Formula, Case, Functional, Remark, C_Q(¹¹⁵In) [MHz], η (EFG)
low-density amorphous InGaZnO4 (5.53 g/cm³), "In atom (bonded to 5 O; to 6 O without the defect; 2.43 Å from the defect) at an O vacancy (charge +2; the missing O was bonded to 3 In and 1 Ga; nearest metals Ga at 2.1 Å, In at 2.4 Å, In at 2.4 Å, In at 2.6 Å and In at 3.1 Å)", DFT (r2SCAN), "such values missed their lab check, which had only other elements; a learned potential made the glass", 223, 0.85